YAuGa2 [Cmcm]; r²SCAN; real part ε1 of the complex permittivity for 633 nm light: 3.7; imaginary dielectric function ε2(633 nm): 25
orthorhombic ZrW2B4 [Immm]; r²SCAN; real part ε1 of the complex permittivity for 633 nm light: 0.02; imaginary dielectric function ε2(633 nm): 21
ScPd2AgGa2 [P-3m1]; r²SCAN; real part ε1 of the complex permittivity for 633 nm light: -9.1; imaginary dielectric function ε2(633 nm): 11
Au2CuSi [Imm2]; r²SCAN; real part ε1 of the complex permittivity for 633 nm light: -3.3; imaginary dielectric function ε2(633 nm): 24
tetragonal Li2Ti2RhIrGa2 [P-4m2]; r²SCAN; real part ε1 of the complex permittivity for 633 nm light: 20; imaginary dielectric function ε2(633 nm): 30
rhombohedral In2Nb3S6 [R32]; r²SCAN+rVV10; real part ε1 of the complex permittivity for 633 nm light: 8.7; imaginary dielectric function ε2(633 nm): 11
monoclinic Ca2Mg3Pt2In [Cm]; r²SCAN; real part ε1 of the complex permittivity for 633 nm light: -9.7; imaginary dielectric function ε2(633 nm): 11
Sr2TaPt7P3 [I-4m2]; r²SCAN; real part ε1 of the complex permittivity for 633 nm light: 3.6; imaginary dielectric function ε2(633 nm): 19